Computed values

## MgLaYAl [P-43m]
optB88-vdW results
heat of formation: -0.3 eV per atom

## Nb2Br7Cl [Cm]
rVV10 results
heat of formation: -1.3 eV per atom

## CsCdAlP2 [C2/m]
DFT-PBEsol results
heat of formation: -0.4 eV per atom

## Ga2B2NAs3 [Amm2]
DFT-PBEsol results
heat of formation: 0.2 eV per atom

## CsZnP [P-6m2]
DFT (LDA) results
heat of formation: -0.5 eV per atom

## Mn2CoSi [F-43m]
DFT (LDA) results
heat of formation: -0.4 eV per atom

## NbVB2 [P-1]
DFT-r2SCAN results
heat of formation: -0.8 eV per atom

## ordered Mg0.25Cd0.5Zn0.25Te [P-42m]
DFT (LDA) results
heat of formation: -0.5 eV per atom

## La4PdCuZn2 [P-6m2]
optB88-vdW results
remark: doubtful: it includes the strain energy of another functional's geometry
heat of formation: -0.3 eV per atom

## ordered SnS0.2Te0.8 [R-3m]
MACE-MPA-0 (machine-learned potential) results
heat of formation: -0.3 eV per atom

## NbCr6Ge6 [P6/mmm]
SOGGA results
heat of formation: -0.2 eV per atom

## Sc2SSe2 [Immm]
DFT-PBEsol results
heat of formation: -1.8 eV per atom

## YLuMg2P2O2 [P2/m]
DFT-PBEsol results
heat of formation: -2.0 eV per atom

## PtFe2Ni5 [Cmmm]
PET-OMat-S (machine-learned potential) results
heat of formation: -0.1 eV per atom

## Pt5InGe [P4/mmm]
DFT-r2SCAN results
heat of formation: -0.5 eV per atom

## MnIr2Ge [Fm-3m]
PET-OMat-S (machine-learned potential) results
heat of formation: -0.2 eV per atom